1. fluorinated β-Ga2O3(010), with 11.6 F per nm², top Ga atom (originally bonded to 3 F and 2 O) carrying 2 CH3CN, 1.37 nm² cell: r2SCAN+rVV10 (remark: a state may be metastable; the surface is metastable, as it has a lower form) Bader charge q of the gallium atom 2.09 e, total Bader charge on the ligands 0.25 e, outward movement of the Ga atom 0.21 Å, shortest bond length between the Ga atom and the surface 1.84 Å, number of surface atoms still bonded to the Ga atom 4